{"compound": "Sc substituting for Al at the 180° domain wall on (10-10) in wurtzite AlN", "system": "zigzag polarity inversion boundary (IDB*), -2% biaxial strain normal to [0001], defect charge 0 e, one defect for every 92 Å² of boundary", "method": "HSE06 on r2SCAN+rVV10 geometries", "remark": "not checked against measurements", "defect-to-DW binding energy (positive means attraction) [eV]": 0.019, "abs(ΔE) between the two domains [eV]": 0.000}